| compound | system | method | remark | result |
|---|---|---|---|---|
| InP(110) (initially clean) + 8.2 HBr(ads) per nm² | 1.47 nm² cell | r²SCAN+rVV10 | a rebuilt layer, which a real surface needn't reach | mean Bader charge before the modification, lifted surface In bonded to 3 Br of the added atoms 0.87 e; ⟨q_Bader⟩ after modification, lifted surface In bonded to 3 added Br 1.28 e; average pre-modification In–P bond distance over the unbroken backbonds of lifted surface In coordinated to 3 added Br 2.509 Å; mean interatomic distance r(In–P) in the modified structure for intact back bonds of outward-displaced surface In coordinated by 3 added Br 2.479 Å |
| Be on Ta's site in amorphous TaN | mean over sites | r²SCAN | not checked against measurements; a learned potential made the glass; some hops don't start from their lowest state; some hops differ from the host atom's; only 2 sites gave a value; sites were chosen for an easy hop of the host's atom | binding energy to a neighboring Ta vacancy (positive = attractive) 0.40 eV; vacancy-assisted diffusion activation energy measured from the Ta self-diffusion value (difference of migration barriers, less the binding to the vacancy) -1.19 eV |
| amorphous SiO2 with 2.1 OSiMe3 and 2.1 OH per nm² | recoil ejection of CH3 from the surface, kick along the outward normal to the group CH3 as a whole, which has 1 C-Si bond to the surface and whose C lies 0.92 Å below the highest atom, 1.45 nm² cell at 0 K | HSE06 on r²SCAN geometries | not checked against measurements; a learned potential made the glass | unrelaxed removal energy of neutral CH₃ (all atoms fixed) 4.38 eV |
| amorphous Al₂O₃ film surface with an areal OH density of 7.2/nm² | reaction O-H* + SiH3(nBu) → O-SiH2(nBu)* + H2 (SiH3(nBu) = butylsilane), 1.11 nm² cell | optB88-vdW//r²SCAN+rVV10 | r2SCAN+rVV10 missed its lab check on barriers; a higher saddle may lie on the way; one patch of a glass that a learned potential made; the slab has a lower form | energy of the transition state with respect to the separated reactants 0.10 eV |